When wolframite-type zinc molybdenum oxide is calculated with a search for hops corrected in HSE06 (with a learned potential, which alone relaxed some or all structures) (remark: here with no correction for the supercell's size), the E_m (Cu_i, lowest-barrier path, HSE06) is 0.218 eV.
When Ag4Sb2O5 in Pnna is calculated with HSE06, the theoretical minimum vertical gap between the valence and conduction bands is 3.10 eV, the calculated density is 6.57 g/cm^3 and the E_compound − E_competing phases is 201 meV per atom.